Calculated properties

* lead carbonate (R3m, No. 160): HSE06 with spin-orbit coupling HSE06 single-axis weight of the spin polarisation at the bottom of the conduction band 100 %, HSE06 spin splitting at the conduction band minimum 34 meV, HSE06+SOC band gap 4.48 eV, spin splitting at the top of the valence band with the HSE06 hybrid functional 10 meV, HSE06 linear spin-splitting constant α_CBM 0.50 eV Å, overall single-axis fraction of the CBM spin texture (HSE06) 50 %; vs observed: PbCO3 (Pnma): band gap 4.4 eV
* Sr2In3GaAs4 (P3m1), (10-11) surface: DFT-r2SCAN (remark: may be polar) specific surface energy 0.71 J m⁻²
* spinel LiV2O4: DFT-r2SCAN heat of formation -2.61 eV/atom
* GaBP2 (P-4m2, No. 115): G0W0 from r2SCAN (with r2SCAN's spin-orbit coupling added) smallest direct bandgap in single-shot GW (G₀W₀) with spin–orbit effects 1.60 eV, theoretical energy difference between the lowest direct and fundamental quasiparticle gaps (G₀W₀ including spin–orbit coupling) 0.24 eV
* BeWN2 (P6_3mc, No. 186): DFT-r2SCAN theoretical band gap E_g 1.37 eV
* MnAlSi (P4/nmm, No. 129), temperature: 300, grain: 20: DFT-r2SCAN c-axis κ_lat at 300 K from first-principles Boltzmann transport (r²SCAN) 27.24 W/m·K
* Mo4Al3Ge5 (Pm): Meep, on r2SCAN wire-grid PER at 365 nm 50.2 dB, 365 nm transmittance as a wire-grid polarizer 59 %
* AgZnF5 (C2/c, No. 15): r2SCANh mean atomic volume 13.6 Å³ per atom